compound	system	method	remark	result
clean ($\bar{1}$11) surface of monoclinic ZrO$_{2}$	ordered monolayer of the sulfonic acid C8H18O3S (R-SO3H → RSO3* + H*, R = octyl, H* on a surface anion), 1-molecule cell, 2.25 molecules/nm²	BEEF-vdW on rev-vdW-DF2 geometries	not checked against measurements	monolayer formation energy per molecule from the uncoated substrate and the vapor (negative values favorable) -3.01 eV
bare AlN(10-10)	band of the antisymmetric C-H stretch of CH3 bonded to N (4 modes per cell) at the reacting site after the step SiMe3(NMe2) → SiMe3* + NMe2*, 0.9 nm² cell	GGA-PBEsol	the product may have lower forms	intensity-weighted band center in the harmonic approximation 2894 cm-1
adsorbed WBr$_{2}$ + adsorbed H → adsorbed WBr + adsorbed HBr on Si-terminated tetragonal WSi$_{2}$(112)	-	optB88-vdW//rev-vdW-DF2	the same calculation in rev-vdW-DF2 missed its lab check; only an estimate, as no saddle converged	barrier height from the separately adsorbed reactants 1.59 eV
hydroxylated (111) surface of MgO bearing 13.1 bridging OH groups per nm², following replacement of 1.1 of these groups per nm² with chlorine	0.92 nm^2 surface supercell	r2SCAN+rVV10	from a provisional projection	pre-modification mean ICOHP of the back bonds to O that survive, at surface Mg that becomes bonded to 1 added Cl -1.42 eV; avg. ICOHP (Mg–O back bonds, intact), after modification, surface Mg bound to 1 added Cl -1.45 eV
amorphous In-Ga-Zn oxide (In:Ga:Zn = 1:3:2)	Ga atom (neighbours O at 1.82, 1.83 and 1.84 Å; nearest metal Ga at 2.67 Å; 1.9 Å from the defect) with the most spin in its sphere at an O vacancy (charge +1; the missing O was bonded to 2 Ga and 1 Zn; nearest metals Ga at 1.9 Å, Ga at 1.9 Å, Zn at 2.8 Å, Ga at 3.2 Å and Ga at 3.3 Å)	HSE06 on r2SCAN geometries	not checked against measurements; a learned potential made the glass; this method's Ga and In couplings were 30 to 70% too small in two measured radicals; the isotropic part lacks core polarization; this form is never the stable one in HSE06	isotropic ⁶⁹Ga hyperfine interaction A$_{iso}$ 1045 MHz; principal ⁶⁹Ga hyperfine coupling constant of smallest magnitude 977 MHz; intermediate-magnitude principal component of the gallium-69 hyperfine interaction 979 MHz; ⁶⁹Ga HFC tensor principal value of greatest magnitude 1179 MHz
gaseous SbBr2(NH2)⁻	doublet, anion of: amidodibromoantimony	ωB97X-D3(BJ)	-	Sb Hirshfeld charge 0.15 e; Hirshfeld charge on each Br atom -0.47 e; q$_{Hirshfeld}$(NH2 ligand) -0.20 e; Hirshfeld ρ$_{s}$(Sb) 0.80; spin population (Hirshfeld) of each bromine atom 0.04; sum of Hirshfeld atomic spin populations over the amido ligand 0.11
Hf$_{0.5}$Zr$_{0.5}$O$_{2}$ (polar orthorhombic, Pca2_1) co-doped with Al on 3.12% and Ga on 3.12% of cation sites, with charge-compensating vacancies on 1.56% of the O sublattice	mechanically free, single Hf$_{15}$Zr$_{15}$AlGaO$_{63}$ SQS, monodomain, long axis as 1, polarization as 3, sign of P taken from the fluorite reference	GGA-PBEsol	not checked against measurements	elastic constant C$_{11}$ 320 GPa; elastic constant C$_{22}$ 372 GPa; elastic constant C$_{33}$ 376 GPa; elastic constant C$_{23}$ 127 GPa; elastic constant C$_{13}$ 98 GPa; elastic constant C$_{12}$ 128 GPa
atomic H adsorbed on fluorinated rutile TiO2(110), with 5.2 terminal F and 5.2 bridging F per nm²	coverage 0.87 per nm²	RPBE-D3//r2SCAN+rVV10	not checked against measurements; a self-trapped state could be lower; the gap nearly closes, so it's sensitive to the cell and method; depends on the slab's thickness; the surface is metastable, as it has a lower form	binding energy to the surface (negative if bound) -2.79 eV; adsorption energy relative to ½ H$_{2}$ -0.50 eV